crystal, space group, case, theory, remark, result, expt.
hexagonal sodium monoxide (Na2O), "P63/mmc, #194", -, PBE+D4, doubtful: the cell is unstable against strain in DFT, elastic stiffness constant C11 62.30 GPa; elastic stiffness constant C12 91.78 GPa; elastic stiffness constant C13 20.45 GPa; elastic stiffness constant C33 36.95 GPa; elastic stiffness constant C44 31.34 GPa, -
tetragonal copper (Cu), "I4/mmm, #139", -, LDA, doubtful: the cell is unstable against strain in DFT, elastic stiffness constant C11 165.2 GPa; elastic stiffness constant C12 199.8 GPa; elastic stiffness constant C13 175.6 GPa; elastic stiffness constant C33 214.4 GPa; elastic stiffness constant C44 109.2 GPa, -
LiAgO, F-43m, -, MACE-MPA-0 (machine-learned potential), -, elastic stiffness constant C11 124.3 GPa; elastic stiffness constant C12 47.31 GPa; elastic stiffness constant C44 -155.3 GPa, -
fcc indium metal, -, -, PET-OMat-S (machine-learned potential), -, elastic stiffness constant C11 26.82 GPa; elastic stiffness constant C12 38.36 GPa; elastic stiffness constant C44 21.04 GPa, -
trigonal Al3YB2N6, "P3m1, #156", -, PET-MAD-S 1.6 (machine-learned potential), doubtful: it relaxed to a cell whose proportions differ from the given one's by over 8%, elastic stiffness constant C11 393.2 GPa; elastic stiffness constant C12 85.44 GPa; elastic stiffness constant C13 21.34 GPa; elastic stiffness constant C33 -52.75 GPa; elastic stiffness constant C44 4.26 GPa, -
trigonal Al2HgSiO6, "P-3m1, #164", -, MACE-MPA-0+D3(BJ) (machine-learned potential), -, elastic stiffness constant C11 256.8 GPa; elastic stiffness constant C12 144.5 GPa; elastic stiffness constant C13 61.32 GPa; elastic stiffness constant C33 101.3 GPa; elastic stiffness constant C44 -20.30 GPa, -
K3SbS4, I-43m, -, PBE+D4, -, elastic stiffness constant C11 42.18 GPa; elastic stiffness constant C12 6.01 GPa; elastic stiffness constant C44 -1.04 GPa, -
infinite-layer FeCaO2, "P4/mmm, #123", in the CaCuO2 lattice, GGA-PBEsol, doubtful, elastic stiffness constant C11 285.4 GPa, -
tetragonal SnSrN2, "P4/nmm, #129", in the SrTiN2 lattice, GGA-PBE, -, elastic stiffness constant C11 143.3 GPa; elastic stiffness constant C12 262.4 GPa; elastic stiffness constant C13 105.9 GPa; elastic stiffness constant C33 292.3 GPa; elastic stiffness constant C44 54.96 GPa, -
trigonal HfSi4C5, "P3m1, #156", -, PET-OMat-S (machine-learned potential), -, elastic stiffness constant C11 388.3 GPa; elastic stiffness constant C12 100.9 GPa; elastic stiffness constant C13 61.45 GPa; elastic stiffness constant C33 458.5 GPa; elastic stiffness constant C44 -29.22 GPa, -
trigonal ZnCaMgO3, "P3m1, #156", -, GGA-PBEsol, -, elastic stiffness constant C11 154.2 GPa; elastic stiffness constant C12 89.25 GPa; elastic stiffness constant C13 68.87 GPa; elastic stiffness constant C33 203.2 GPa; elastic stiffness constant C44 -4.33 GPa, -
fcc elemental antimony, "Fm-3m, #225", -, MACE-MPA-0 (machine-learned potential), -, elastic stiffness constant C11 56.57 GPa; elastic stiffness constant C12 71.78 GPa; elastic stiffness constant C44 17.67 GPa, -
rhombohedral ZnK2C2O6, "R-3m, #166", -, GGA-PBEsol, doubtful: the cell is unstable against strain in DFT, elastic stiffness constant C11 154.4 GPa; elastic stiffness constant C12 80.40 GPa; elastic stiffness constant C13 33.85 GPa; elastic stiffness constant C33 60.75 GPa; elastic stiffness constant C44 -2.57 GPa, -
Ni, Fm-3m, -, GGA-PBEsol, doubtful, elastic stiffness constant C11 309.5 GPa, C11 = 246.5 GPa (fcc)
tetragonal Zn2AuCr, "P4/mmm, #123", -, PET-OMat-S (machine-learned potential), not the ground state, elastic stiffness constant C11 89.13 GPa; elastic stiffness constant C12 90.92 GPa; elastic stiffness constant C13 79.27 GPa; elastic stiffness constant C33 160.6 GPa; elastic stiffness constant C44 55.51 GPa, -
tetragonal CuRu, "P4/mmm, #123", -, SevenNet-0 (machine-learned potential), -, elastic stiffness constant C11 258.9 GPa; elastic stiffness constant C12 300.6 GPa; elastic stiffness constant C13 151.9 GPa; elastic stiffness constant C33 236.6 GPa; elastic stiffness constant C44 41.81 GPa, -
Pd3Au3Sn2, R3m, -, PET-OMat-S (machine-learned potential), -, elastic stiffness constant C11 154.3 GPa; elastic stiffness constant C12 108.3 GPa; elastic stiffness constant C13 91.26 GPa; elastic stiffness constant C33 120.7 GPa; elastic stiffness constant C44 12.15 GPa, -
cubic SnNi2Ag, "Fm-3m, #225", -, SevenNet-l3i5 (machine-learned potential), -, elastic stiffness constant C11 125.6 GPa; elastic stiffness constant C12 129.1 GPa; elastic stiffness constant C44 48.41 GPa, -
MgPb, R-3m, on the lattice of InPb, PET-OMat-S (machine-learned potential), -, elastic stiffness constant C11 22.50 GPa; elastic stiffness constant C12 19.46 GPa; elastic stiffness constant C13 36.85 GPa; elastic stiffness constant C33 -10.55 GPa; elastic stiffness constant C44 3.71 GPa, -
tetragonal strontium acetylide (SrC2), "I4/mmm, #139", in the BaC2 lattice, PET-OMAD-S (machine-learned potential), -, elastic stiffness constant C11 59.10 GPa; elastic stiffness constant C12 -4.87 GPa; elastic stiffness constant C13 7.79 GPa; elastic stiffness constant C33 60.48 GPa; elastic stiffness constant C44 -6.74 GPa, -
cubic dilithium oxide (Li2O), "Pn-3m, #224", -, PET-OMat-S (machine-learned potential), doubtful: the cell is unstable against strain in DFT, elastic stiffness constant C11 54.31 GPa; elastic stiffness constant C12 56.27 GPa; elastic stiffness constant C44 28.17 GPa, -
CuTaCo2, P4/mmm, -, SevenNet-0 (machine-learned potential), -, elastic stiffness constant C11 193.3 GPa; elastic stiffness constant C12 234.7 GPa; elastic stiffness constant C13 190.2 GPa; elastic stiffness constant C33 308.3 GPa; elastic stiffness constant C44 54.12 GPa, -
rhombohedral SbAlP2, "R3m, #160", -, MACE-MPA-0 (machine-learned potential), -, elastic stiffness constant C11 69.26 GPa; elastic stiffness constant C12 37.49 GPa; elastic stiffness constant C13 3.88 GPa; elastic stiffness constant C33 31.55 GPa; elastic stiffness constant C44 -12.98 GPa, -
SnO2, P42/nmc, -, PET-OMAD-S+D3(BJ) (machine-learned potential), doubtful: the cell is unstable against strain in DFT, elastic stiffness constant C11 271.8 GPa; elastic stiffness constant C12 253.0 GPa; elastic stiffness constant C13 78.59 GPa; elastic stiffness constant C33 211.6 GPa; elastic stiffness constant C44 -14.98 GPa, -
CsCl-type SiCo, -, -, LDA, doubtful: the cell is unstable against strain in DFT, elastic stiffness constant C11 226.7 GPa; elastic stiffness constant C12 256.4 GPa; elastic stiffness constant C44 80.99 GPa, -
tetragonal BiLiO2, "P4mm, #99", -, PBE+D3(BJ), doubtful: the cell is unstable against strain in DFT, elastic stiffness constant C11 114.7 GPa; elastic stiffness constant C12 124.0 GPa; elastic stiffness constant C13 13.39 GPa; elastic stiffness constant C33 50.66 GPa; elastic stiffness constant C44 7.60 GPa, -
Mg2PBr, P-6m2, -, MACE-MPA-0+D3(BJ) (machine-learned potential), -, elastic stiffness constant C11 54.24 GPa; elastic stiffness constant C12 55.43 GPa; elastic stiffness constant C13 28.39 GPa; elastic stiffness constant C33 104.8 GPa; elastic stiffness constant C44 22.26 GPa, -
cubic In2AgLi, "F-43m, #216", -, PET-MAD-S 1.6 (machine-learned potential), -, elastic stiffness constant C11 37.89 GPa; elastic stiffness constant C12 52.03 GPa; elastic stiffness constant C44 15.52 GPa, -
cubic SnNiAg2, "Fm-3m, #225", -, PET-OMat-S (machine-learned potential), -, elastic stiffness constant C11 79.36 GPa; elastic stiffness constant C12 100.9 GPa; elastic stiffness constant C44 44.67 GPa, -
Cu4CoPtNi2, P4mm, -, EAM (force field), doubtful: it relaxed to a cell whose proportions differ from the given one's by over 8%, elastic stiffness constant C11 102.3 GPa; elastic stiffness constant C12 152.3 GPa; elastic stiffness constant C13 115.7 GPa; elastic stiffness constant C33 163.0 GPa; elastic stiffness constant C44 78.48 GPa, -
Ba3SiSe, P3m1, -, PET-OMat-S (machine-learned potential), doubtful: the cell is unstable against strain in DFT, elastic stiffness constant C11 19.48 GPa; elastic stiffness constant C12 29.09 GPa; elastic stiffness constant C13 6.67 GPa; elastic stiffness constant C33 15.80 GPa; elastic stiffness constant C44 -31.93 GPa, -
LiMgAuSn, F-43m, on the lattice of LiMgPdSn, PET-OMat-S (machine-learned potential), -, elastic stiffness constant C11 88.77 GPa; elastic stiffness constant C12 91.16 GPa; elastic stiffness constant C44 46.97 GPa, -